With DFT-r2SCAN, we obtain for an extra Ge atom in hydrogenated amorphous silicon nitride (SiN:H) with 20% H (charge +2, mean over cells' lowest sites) (remark: this method missed its lab check; the glass is a bond-switching model; the guest binds to a flaw of the glass in some cells) a distance from Ge to its nearest atom of 1.90 Å.